formula	theory	remark	bond dissociation enthalpy at 298 K [kJ/mol]
gas-phase reaction ZrCl(OMe)3 → ZrCl(OMe)2 + OMe	CCSD(T)//PBE0-D3(BJ)	not checked against measurements	478.8
gas-phase reaction GeH3 → GeH2 + H	ωB97M(2)//PBE0-D3(BJ)	-	242.8